First-principles data

CuAs2O6 (space group No. 2), uniaxial strain ∥ [010]: -2.4%, transverse dimensions constant by HSE06+D3 => largest local magnetic moment (spin contribution) 0.721 μ_B, strain energy 5.302 meV atom⁻¹, applied uniaxial stress (σ > 0 for tension) -4.862 GPa
Sr2Ca2SiGe (space group No. 74), +3% equibiaxial strain in (001) by WC => mh* (harmonic average over directions) 0.474 m0
Mn3Fe2Co3 (space group No. 25) by r2SCAN (remark: doubtful) => magnetic moment 0.22 μB/atom
AuSbO2 (space group No. 166), -2% equibiaxial strain in (0001) by AM05 => cell volume per atom 17.2 Å³ per atom
Y3PdNiCuSi3 (space group No. 174) by r2SCAN => lattice constant a 6.937 Å, c-axis length 3.813 Å, crystal density 6.058 g/cc, average nearest-neighbor distance 2.651 Å, shortest Pd–neighbor distance in the first coordination shell 2.750 Å, longest center-to-vertex distance in the Pd coordination polyhedron 2.851 Å
InGaB4As6 (space group Cm), -1% uniaxial strain along [001] by PET-OMat-S (machine-learned potential) => cell volume per atom 17.3 Å³ per atom
Sr5Ag (space group No. 123), +2% equibiaxial strain in (100) by HSE06 => cell volume per atom 49.3 Å³ per atom
NaNbS2 (space group No. 187), -1% equibiaxial strain in (0001) by HSE06 => lattice constant a 3.351 Å, c-axis length 7.187 Å, crystal density 4.277 g/cc, average nearest-neighbor distance 2.565 Å, shortest S–neighbor distance in the first coordination shell 2.483 Å, longest center-to-vertex distance in the S coordination polyhedron 2.483 Å
ScIrRuB2 (space group No. 119) by PBEsol (remark: without LO-TO splitting) => highest-frequency Γ mode without LO–TO splitting 512 cm^-1
C14 TaCo2 (space group No. 194) by PBEsol => average DOS within approximately ±0.4 eV of the Fermi level 1.429 states/eV per atom
TiFe6Ge4Si2 (space group No. 191) by HSE06 => spin polarization near the Fermi level 5.12 %
Ti5In3 (space group No. 65) by HSE06 => cell volume per atom 18.5 Å³ per atom
NaHg2GaS4 (space group I-42m), +2.25% biaxial strain in the (001) plane by SOGGA => cell volume per atom 23.8 Å³ per atom
C5H8F4N2O (space group No. 15) by HSE06+D3(BJ) => computed Eg 6.43 eV
BaHTeI (space group No. 186) by PBEsol+D3(BJ) => mh* (harmonic average over directions) 1.137 m0
Pt2NiSi2 (space group No. 156) by PBEsol => computed Eg 0.00 eV
Ti6In2O (space group No. 225) by PBEsol => ΔHf -0.80 eV/atom
bismuth selenide (space group No. 159), +2% biaxial strain in (10-10), no Poisson relaxation by PBEsol+D3(BJ) => me* 0.27 m0 [expt.: unstrained Bi2Se3 (R-3m): electron mass = 0.155 m_e]
PtIrNi2Al4 (space group No. 25) by MACE-MPA-0 (machine-learned potential) => shear modulus (VRH average) 52.16 GPa, VRH Young's modulus 143.6 GPa, polycrystalline Poisson's ratio ν (Hill average) 0.377, longitudinal sound velocity vl (polycrystalline) 5.220 km s⁻¹, polycrystalline shear wave velocity 2.323 km s⁻¹, elastic-constant Debye temperature TD 330.6 K
Ge3SiC4 (space group No. 187), under uniaxial strain of +2% in the [11-20] direction by GFN1-xTB (tight binding) (remark: doubtful: it relaxed to a cell whose proportions differ from the given one's by over 8%) => cell volume per atom 18.6 Å³ per atom
LiAgAlInS4 (space group No. 82) by r2SCAN => mh* (harmonic average over directions) 1.577 m0, shear modulus (VRH average) 19.87 GPa, VRH Young's modulus 52.92 GPa, C11 68.73 GPa, C12 42.35 GPa
Sr2TaNbN2O4 (space group No. 103) by DD-RSH-CAM => computed minimum direct band gap 3.467 eV
xenon (space group No. 194), P = 4 GPa by r2SCAN+D3(BJ) => enthalpy relative to the fcc phase -0.15 meV atom⁻¹
Pt3Cu3Al2 (space group No. 47) by r2SCAN+rVV10 (remark: doubtful: it includes the strain energy of another functional's geometry) => ΔHf -0.61 eV/atom